Computed values

## amorphous form of InGaZnO4, O atom (bonded to 3 In and 1 Ga; 3.44 Å from the defect) at interstitial H (charge -1; as a hydroxyl; nearest metals Ga at 2.5 Å, In at 2.6 Å, Zn at 2.8 Å, Zn at 2.9 Å and In at 3.1 Å)
HSE06 on r2SCAN geometries results
remark: such values missed their lab check; a learned potential made the glass; it may ionize in a larger cell; metals trap two of the electrons, and in HSE06 such forms are almost never as stable as charge +1
¹⁷O QCC (C_Q): 2.88 MHz